Calculations on In8Al3GaP12 (indium aluminum gallium phosphide) (P1) with PBE+D4 (remark: doubtful: it includes the strain energy of another functional's geometry) yield an energy of mixing from In2GaP3 and In2AlP3 in the Cm structure of 0.290 meV/atom.